compound & space group & case & method & length of lattice vector a [Å] & unit cell dimension c [Å] & average distance from the impurity site to the 6 nearest atoms [Å] & volume change per atom [%] \\
\hline
CaLaPt4Sn2 & P-6m2 & Pb substituting for Sn, 1 in 8 & r²SCAN & 4.588 & 9.353 & 2.834 & 0.243 \\